Calculated properties

formula & system & theory & remark & segregation energy E$_{seg}$ relative to the centre of the film (negative if favourable) [eV per La] \\
\hline
unsupported 6-cation-layer (100) slab cleaved from ferroelectric o-HfO$_{2}$ (Pca21) & polar axis c, 1×2 cell, bare, doped with 1 La for Hf and 1 interstitial H per 51 Å² cell, dopants in the outermost cation layer & r2SCAN+rVV10 & this method missed its lab check; the doped film is only metastable; the doped film is only metastable with the dopants in the middle & -2.915 \\
a free-standing (001) film of 6 cation layers cut from polar orthorhombic (Pca21) Hf0.5Zr0.5O2 & polar axis c, Hf and Zr in alternate planes, 1×2 cell, with 2 × (OH⁻ added on the positive face and H⁺ added on the negative face), doped with 1 La for Hf and 1 interstitial H per 53 Å² cell, dopants in the outermost cation layer at the polarization's negative face & PBEsol on r2SCAN+rVV10 geometries & the same calculation in r2SCAN+rVV10 missed its lab check; includes a lasting rearrangement of the host with the dopants in the middle & -1.871 \\
freestanding (101)-oriented tetragonal ZrO$_{2}$ (P42/nmc) thin film with a thickness of 6 cation layers & indexed on a 3.6 × 3.6 × 5.2 Å cell, bare, doped with 2 La for Zr and 1 O vacancy per 45 Å² cell, dopants in the outermost cation layer & PBEsol on r2SCAN+rVV10 geometries & the same calculation in r2SCAN+rVV10 missed its lab check; the doped film is only metastable with the dopants in the middle & -0.958 \\